Calculated properties

Crystal & Symmetry & Theory & Average DOS within approximately ±0.4 eV of the Fermi level [states/eV per atom] \\
\hline
rhombohedral HfZrTaSe$_6$ & R3, rhombohedral & MS-B86bl & 0.381 \\
tetragonal Zr$_3$Au & P4/mmm, tetragonal & r2SCAN+SOC & 0.796 \\